First-principles data

* amorphous InGaZnO4 generated with a cooling rate of 3 K/ps, O atom (neighbours Ga at 1.83 Å (which has 4 O), Ga at 1.85 Å (4 O), Zn at 1.97 Å (4 O)), quenched structure 3, no defects, broadening of 1 eV, energy axis shifted so the ZnO peak matches experiment: LAK with a full core hole on r²SCAN geometries (remark: not checked against measurements; a learned potential made the glass) O K-edge absorption cross section at the 1st of 3 peaks 1.34 Mb, O K-edge absorption cross section at the 2nd of 3 peaks 0.39 Mb, peak absorption cross section σ_peak at the oxygen K edge (3rd peak out of 3) 0.40 Mb
* amorphous multicomponent oxide with In, Ga and Zn cations in a mole ratio of 10:1:1, O atom (neighbours In at 2.13 Å (which has 5 O), In at 2.14 Å (5 O), In at 2.16 Å (5 O), In at 2.22 Å (6 O)), quenched structure 3 without defects, reorganized into a lower-energy form, spectrum broadened by 1 eV, energy scale aligned using the measured ZnO peak: LAK with a full core hole on r²SCAN geometries (remark: not checked against measurements; a learned potential made the glass) O K-edge absorption cross section at the 1st of 4 peaks 0.92 Mb, O K-edge absorption cross section at the 2nd of 4 peaks 0.66 Mb, peak absorption cross section σ_peak at the oxygen K edge (3rd peak out of 4) 0.60 Mb, photoabsorption cross-section σ at O K-edge peak 4 of 4 0.43 Mb
* amorphous multicomponent oxide with In, Ga and Zn cations in a mole ratio of 4:1:1, O atom (of a hydroxyl; neighbours Zn at 1.99 Å (which has 5 O), Ga at 2.07 Å (5 O), In at 2.24 Å (6 O); H at 1.025 Å; 1.03 Å from the defect) at interstitial H (charge +1; as a hydroxyl; nearest metals Zn at 2.3 Å, In at 2.6 Å, Ga at 2.7 Å, In at 2.7 Å and In at 2.9 Å), broadening width 1 eV, energies corrected to reproduce the experimental peak in ZnO: LAK with a full core hole on r²SCAN geometries (remark: not checked against measurements; a learned potential made the glass; includes a lasting rearrangement of the glass) O K-edge absorption cross section at the 1st of 2 peaks 0.61 Mb, O K-edge absorption cross section at the 2nd of 2 peaks 1.20 Mb
* amorphous oxide of In and Ga in the atomic ratio 1:1, O atom (neighbours Ga at 1.87 Å (which has 4 O), In at 2.04 Å (4 O), In at 2.20 Å (4 O); 2.53 Å from the defect) at an O vacancy (charge 0; the missing O was bonded to 3 In; nearest metals In at 1.8 Å, In at 2.0 Å, In at 2.0 Å, Ga at 3.2 Å and In at 3.6 Å), broadening width 1 eV, energies corrected to reproduce the experimental peak in ZnO: r²SCAN with a full core hole (remark: not checked against measurements; a learned potential made the glass) O K-edge absorption cross section at the 1st of 3 peaks 0.80 Mb, O K-edge absorption cross section at the 2nd of 3 peaks 0.82 Mb, peak absorption cross section σ_peak at the oxygen K edge (3rd peak out of 3) 0.41 Mb
* amorphous multicomponent oxide with In, Ga and Zn cations in a mole ratio of 4:2:3, O atom (neighbours Zn at 1.95 Å (which has 5 O), In at 2.04 Å (5 O), In at 2.12 Å (6 O); 2.78 Å from the defect) at an O vacancy (charge 0; the missing O was bonded to 4 In; nearest metals In at 2.2 Å, In at 2.2 Å, In at 2.4 Å, In at 2.4 Å and In at 3.1 Å), broadening width 1 eV, energies corrected to reproduce the experimental peak in ZnO: r²SCAN with a full core hole (remark: not checked against measurements; a learned potential made the glass) O K-edge absorption cross section at the 1st of 4 peaks 0.83 Mb, O K-edge absorption cross section at the 2nd of 4 peaks 0.72 Mb, peak absorption cross section σ_peak at the oxygen K edge (3rd peak out of 4) 0.75 Mb, photoabsorption cross-section σ at O K-edge peak 4 of 4 0.49 Mb
* amorphous In-Ga-Zn oxide (In:Ga:Zn = 1:2:1), O atom (neighbours Ga at 1.84 Å (which has 4 O), In at 2.14 Å (4 O), In at 2.26 Å (5 O)), defect-free, quenched sample 2, 1 eV broadening, energy scale calibrated to ZnO's measured peak: r²SCAN with half a core hole (remark: not checked against measurements; a learned potential made the glass) O K-edge absorption cross section at the 1st of 2 peaks 0.93 Mb, O K-edge absorption cross section at the 2nd of 2 peaks 1.27 Mb
* amorphous multicomponent oxide with In, Ga and Zn cations in a mole ratio of 1:3:6, O atom (of a hydroxyl; neighbours Zn at 2.03 Å (which has 4 O), Zn at 2.11 Å (5 O), In at 2.28 Å (5 O); H at 1.002 Å; 1.0 Å from the defect) at interstitial H (charge +1; as a hydroxyl; nearest metals Zn at 2.4 Å, Zn at 2.5 Å, Zn at 2.7 Å, Ga at 2.9 Å and In at 2.9 Å), broadening width 1 eV, energies corrected to reproduce the experimental peak in ZnO: LAK with a full core hole on r²SCAN geometries (remark: not checked against measurements; a learned potential made the glass) O K-edge absorption cross section at the 1st of 3 peaks 1.18 Mb, O K-edge absorption cross section at the 2nd of 3 peaks 1.56 Mb, peak absorption cross section σ_peak at the oxygen K edge (3rd peak out of 3) 0.38 Mb
* amorphous multicomponent oxide with In, Ga and Zn cations in a mole ratio of 1:3:2, O atom (neighbours Ga at 1.83 Å (which has 4 O), Ga at 1.87 Å (4 O), In at 2.30 Å (6 O)), quenched structure 3, no defects, broadening of 1 eV, energy axis shifted so the ZnO peak matches experiment: LAK with a full core hole on r²SCAN geometries (remark: not checked against measurements; a learned potential made the glass) O K-edge absorption cross section at the 1st of 3 peaks 1.09 Mb, O K-edge absorption cross section at the 2nd of 3 peaks 1.07 Mb, peak absorption cross section σ_peak at the oxygen K edge (3rd peak out of 3) 0.62 Mb
* amorphous In-Ga-Zn oxide (In:Ga:Zn = 3:1:1), O atom (neighbours Ga at 1.81 Å (which has 4 O), In at 2.07 Å (5 O), In at 2.14 Å (6 O)), defect-free, quenched sample 2, 1 eV broadening, energy scale calibrated to ZnO's measured peak: r²SCAN with half a core hole (remark: not checked against measurements; a learned potential made the glass) O K-edge absorption cross section at the 1st of 4 peaks 1.00 Mb, O K-edge absorption cross section at the 2nd of 4 peaks 1.00 Mb, peak absorption cross section σ_peak at the oxygen K edge (3rd peak out of 4) 0.79 Mb, photoabsorption cross-section σ at O K-edge peak 4 of 4 0.47 Mb